r2SCAN run on orthorhombic ZrSi (Cmcm, #63), V_Zr center (remark: this method missed its lab check on diffusion in compounds) finished: effective formation energy (stoichiometric crystal at 300 °C) = 2.27 eV
HISS run on interstitial H near the interface of nitrided SiO2 on 4H-SiC(11-20), within amorphous SiO2, 5.5 Å off interface 1, attached to 1 O in charge state q = +1, to 1 Si in charge state q = -1 (remark: one site in one model; its depth differs with its charge; the same calculation in HSE06 missed its lab check) finished: effective correlation energy U (charge 0) = -1.18 eV